First-principles data

At the RPBE level, HfO2 [P21/c] (isostructural with baddeleyite, unique axis b, β = 100°, axis convention a < b < c) shows a lattice constant a of 5.199 Å, a lattice constant b of 5.238 Å, a lattice constant c of 5.393 Å and a cell angle β of 99.74 degrees.

According to harmonic transition-state theory on RPBE//rev-vdW-DF2, the surface step TiHF3* + H* → TiF3* + H2* on γ-TiAl(110) terminated by Al (remark: the saddle is only one stage's, and another may be higher; DFT didn't follow the whole path) has a log10 of the forward rate constant in s⁻¹ (200 °C, per site at unit coverages) of 0.5, a log10 of the forward rate constant in s⁻¹ (300 °C, per site at unit coverages) of 2.8 and a log10 of the forward rate constant in s⁻¹ (400 °C, per site at unit coverages) of 4.4.

According to r²SCAN+rVV10, the etch step (*O)Si(OH)3 + H2O(g) → *OH + Si(OH)4(g) (H2O breaking the last Si-O back bond, with a neighbouring group of the surface as the proton's relay; once the site has reacted with 2 H2O) on α-cristobalite SiO2(101) with 4.9 single silanols per nm² (1.63 nm² cell) has a highest occupied level of the slab (after the step, with any gaseous product gone, relative to vacuum) of -7.79 eV, a lowest unoccupied level of the slab (after the step, with any gaseous product gone, relative to vacuum) of -1.32 eV and a change in the cell's outward dipole (after the step, with any gaseous product gone, from the surface before the step) of 0.38 e Å.

At the rev-vdW-DF2 level, the reaction Ru(C2H5)Cp(CO)2* → Ru(CH3CH)Cp(CO)2* + H* on Ru(0001) precovered with 1.9 (Cp) per nm² (slab cell with a surface area of 1.59 nm²) shows a C-H distance in the transition state (breaking bond) of 1.51 Å, a magnitude of the transition state's imaginary frequency (rigid slab) of 777 cm-1, a net Bader charge on the adsorbate in the transition state of -1.07 e and a zero-point correction to the forward barrier of -0.18 eV.

At the r2SCAN level, a Zn atom (bonded to 4 O; 3.95 Å from the defect) at interstitial H (charge -1; as H on metal; nearest metals Zn at 1.7 Å, In at 1.9 Å, Zn at 2.5 Å, In at 2.9 Å and Zn at 3.2 Å) in amorphous In-Ga-Zn-O (In:Ga:Zn = 1:1:4) (remark: not checked against measurements; a learned potential made the glass; usually not the lowest form at this charge; without the cell's charged background, about 0.2 eV higher per unit of positive charge; with the core hole its sign may differ) shows an initial-state Zn 1s binding-energy shift (relative to its element's mean in the defect-free film) of -0.30 eV and an initial-state Zn 1s binding-energy shift (relative to the same atom without the defect) of -0.42 eV.

At the PBEsol level, the asymmetric 48.9° grain boundary (1 -4 0)/(-10 -2 7) (Σ51) in fcc Cu (remark: not checked against measurements) shows a grain boundary energy of 1.03 J/m².

At the r²SCAN with semicore states level, an O atom (bonded to 1 Ga and 3 Zn at 1.90 to 2.09 Å) in amorphous In-Ga-Zn-O (In:Ga:Zn = 1:1:2) (quenched structure 3, no defects) (remark: such values missed their lab check; a learned potential made the glass) shows a quadrupole coupling C_Q of ¹⁷O of -4.18 MHz.

According to r²SCAN+rVV10, the reaction Hf* + 4 F* + 2 pyridine(g) → Hf vacancy + HfF4(py)2(g) (py = pyridine) at a top Hf atom (originally bonded to 6 F) on a-HfF4 (1.39 nm² slab cell) (remark: not checked against measurements; one site of one small amorphous model) has an overall reaction energy per atom removed of 0.72 eV.

At the r²SCAN-D4//ωB97X-D3(BJ) level, the gas-phase dissociative ionization e⁻ + nPrSH → C2H5 + CH2SH⁺ + 2 e⁻ (parent molecule: 1-propanethiol) (remark: not checked against measurements) shows a thermochemical threshold energy at 0 K of 10.82 eV.

At the r²SCAN + spin-orbit coupling + Boltzmann transport level, breithauptite (NiSb) (remark: the same calculation in r2SCAN missed its lab check) shows a phonon-limited resistivity at 673 K (along a) of 19.4 μΩ cm, a phonon-limited resistivity at 673 K (along c) of 24.9 μΩ cm and a phonon-limited resistivity at 673 K (averaged over directions) of 20.9 μΩ cm.

According to transition-state theory on rev-vdW-DF2//r²SCAN+rVV10, the reaction Mo(PhEt)2 → C16H19Mo* + H* (by C-H scission; Mo(PhEt)2 = bis(ethylbenzene)molybdenum) at a full inhibitor layer of butanal (bound by butanal → C4H7O* + ½ H2; 4.0 per nm²) on W(110) (clean surface) (at a gas pressure of 10 Pa, in a 1.48 nm² simulation cell) (remark: not checked against measurements; assumes that the H is carried off; with estimated vibrations) has a log10 of the net rate per site in s⁻¹, ignoring competing reactions (150 °C) of -17.9, a log10 of the net rate per site in s⁻¹, ignoring competing reactions (250 °C) of -15.1 and a log10 of the net rate per site in s⁻¹, ignoring competing reactions (350 °C) of -13.1.

According to rev-vdW-DF2, the splitting of surface-bound Ta(NH2)F2 into surface-bound TaF2 and NH2 on the nitrogen-terminated (10-11) face of the epsilon phase of TaN has a Ta-N distance in the transition state (breaking bond) of 3.06 Å, a magnitude of the transition state's imaginary frequency (rigid slab) of 116 cm-1, a net Bader charge on the adsorbate in the transition state of -0.04 e and a zero-point correction to the forward barrier of -0.02 eV.

At the r²SCAN+rVV10 level, TiI4 on clean Rh(111) (coverage 1.01 × 10¹⁴ cm⁻², molecular state) (remark: partly dissociated, with a bond stretched by over 18%; at best metastable, as a reacted form is lower in r2SCAN+rVV10) shows a deformation energy of the surface of 0.26 eV, a deformation energy of the adsorbate of 4.77 eV, an interaction energy of the deformed adsorbate and surface of -10.95 eV, a nonlocal dispersion term of the adsorption energy of -1.34 eV, a zero-point energy change on adsorption of 0.00 eV and a highest harmonic wavenumber of the adsorbate of 308 cm-1.

At the HSE06 level, the O_i-Sn_Ga associate in InGaZnO4 [P2/m] (Ga and Zn ordered in rows, charge 0, spin 1/2, about C1 symmetry, nucleus: In with 7 O at 2.17 to 2.38 Å, 2.38 Å from the atom with the most spin) (remark: this charge is never the stable one; the isotropic part lacks core polarization) shows an isotropic ¹¹⁵In hyperfine coupling a of -85.5 MHz and an axial ¹¹⁵In hyperfine coupling b (A∥ = a + 2b) of -1.94 MHz.

According to RPBE//r²SCAN+rVV10, hydroxylated α-Al2O3(0001) at 15.3 bridging OH per 100 Å², after replacing 5.1 OH per 100 Å² by Cl (1.37 nm² slab cell) (remark: a rebuilt layer, which a real surface needn't reach) has a shift of the vacuum level from the unmodified surface (against the potential deep in the slab) of 2.58 eV.

According to HSE06, the V_N-Ge_Si associate in beta-Si3N4 (charge 0, spin 1/2, on the N site with 3 Si at a mean 1.73 Å, about Cs symmetry, nucleus: Si with 3 N at 1.72 to 1.74 Å, with the most spin) has a net spin on the atom (in its Voronoi cell) of 0.309 electrons, a net s spin on the atom (in its PAW sphere) of 0.059 electrons, a net p spin on the atom (in its PAW sphere) of 0.101 electrons and a net d spin on the atom (in its PAW sphere) of 0.012 electrons.

According to r²SCAN + T-matrix and Boltzmann transport, the Ni_Ga defect in β-Ga2O3 [C2/m] (octahedral Ga site, charge -1, 2 unpaired electrons, no free-carrier scattering, 1e20 defects/cm³) (remark: this method missed its lab check on dopants that give free carriers; leaves out scattering by the defect's spin or reorientation) has a mean phonon-defect scattering rate from the mass change alone (1.5 THz) of 0.011 ns⁻¹, a mean phonon-defect scattering rate from the mass change alone (2 THz) of 0.039 ns⁻¹, a mean phonon-defect scattering rate from the mass change alone (3 THz) of 0.20 ns⁻¹, a mean phonon-defect scattering rate from the mass change alone (4 THz) of 1.6 ns⁻¹ and a mean phonon-defect scattering rate from the mass change alone (6 THz) of 2.8 ns⁻¹.

At the r2SCAN level, Zr5AgPb3 [P63/mcm] (r2SCAN structure) shows a product ρλ of resistivity and mean free path (constant mean free path, along a) of 42.2 ×10⁻¹⁶ Ω m², a product ρλ of resistivity and mean free path (constant mean free path, along c) of 10.8 ×10⁻¹⁶ Ω m² and a product ρλ of resistivity and mean free path (constant mean free path, from the conductivity's mean over directions) of 21.4 ×10⁻¹⁶ Ω m².

At the RPBE//rev-vdW-DF2 level, surface decomposition of CH3CHO* to CH3CO* + H* on the Al termination of RuAl(100) shows an activation barrier from the adsorbed reactant of 0.68 eV and an energy of the transition state relative to the gas-phase reactant of -0.36 eV.

At the r²SCAN with HSE06 band edges level, the Cu_Ga defect in GaN (remark: this method missed its lab check) shows a highest stable charge of 1 e and a lowest stable charge of -2 e.

According to r²SCAN+rVV10, the reaction Si-O + HF → Si-F + H-O of one molecule with one Si-O bond in low-k organosilicate glass (SiCOH) with a 2:3 CH3:Si ratio (Si27C18O45H54 supercell) (for the bond with the lowest-energy transition state found) (remark: barely checked against measurements; the glass is a bond-switching model; probably about 0.2 eV too low, to judge by coupled cluster on molecules) has an activation barrier (from the molecule's lowest state beside the bond) of 1.00 eV.

According to r²SCAN-D4//ωB97X-D3(BJ), the NbF5⁺ + CO + 2e⁻ channel in electron ionization of gas-phase NbF5(CO) (remark: not checked against measurements) has a thermochemical threshold energy at 0 K of 13.55 eV.

At the PBEsol level, wurtzite Al0.67Sc0.33N doped with Hf (6.25% of cation sites), charge-compensated by cation vacancies (2.08% of cation sites) (unstressed, disorder represented by a single Al28Sc16Hf3N48 quasirandom cell) shows a static permittivity perpendicular to c (at fixed strain) of 10.35 and a static permittivity along c (at fixed strain) of 15.53.

According to DD-PBE0, F on O's site in amorphous In-Ga-Zn oxide (In:Ga:Zn = 2:1:2) (at an O site originally bonded to Zn at 1.98 Å, In at 2.08 Å, In at 2.09 Å) (remark: a learned potential made the glass; not checked against measurements; one site in one model) has a transition level below conduction band (+1/-1) of -0.47 eV.